Calculated properties

Formula; Space group; Method; Calculated band-gap energy [eV]
Ga4Rh5Sc; P4/mmm; DFT-r2SCAN; 0.0
VMg3I8; R-3m; r²SCAN+U+rVV10; 3.0
ReInSr2N4; P-1; DFT-HSE06; 2.1
Al4SrBaO8; P-31m; DFT-HSE06; 6.2
Pb2K5F13; C2/m; DFT-r2SCAN; 3.5
K2AgLaCl6; P21/c; DFT-HSE06; 5.1
Ce2RbS6; Immm; r²SCAN+rVV10; 0.0
AgRb6Cl5; C2/m; DFT-HSE06; 3.3
W3V4Nb2; P-3m1; DFT-r2SCAN; 0.0
CuPSe; Pnma; DFT-HSE06; 0.0
Mo3Ba2O10; C2/m; r²SCAN+U; 1.2
PuPaRb2O6; P4/mmm; DFT-HSE06; 2.7
AlFrTe2; C2/c; DFT-HSE06; 2.7
Sc2PdAg; Fm-3m; DFT-r2SCAN; 0.0
HfMgSc; P4/nmm; DFT-r2SCAN; 0.0
LuCsPo2; R-3m; DFT-HSE06; 1.7
Ti2MnLi3S6; C2/m; DFT-r2SCAN; 0.2
MnK2GeTe4; I-42m; DFT-HSE06; 1.2
FrH3Se2O6; P1; DFT-r2SCAN; 4.7
RuCoBaO5; P-1; DFT-HSE06; 1.7
ScLa2BaO5; Immm; DFT-r2SCAN; 0.0
K2ZrBr2Cl4; C2/m; DFT-HSE06; 4.5
K6Po2Se; Immm; DFT-HSE06; 2.4
AuPd3Ti2; P4mm; DFT-r2SCAN; 0.0